DFT results

When an isolated sheet of ZrSnTeS3 is calculated with MACE-MPA-0 (machine-learned potential) (remark: doubtful: the cell and its end members may not have kept one structure), the mixing enthalpy ΔH_mix with respect to ZrSnTe4 and ZrSnS4 in the same 2D structure is -2.880 meV per atom.

When an isolated sheet of ZrSnTe3S is calculated with GGA-PBEsol (remark: doubtful: the cell and its end members may not have kept one structure), the mixing enthalpy ΔH_mix with respect to ZrSnTe4 and ZrSnS4 in the same 2D structure is -37.06 meV per atom.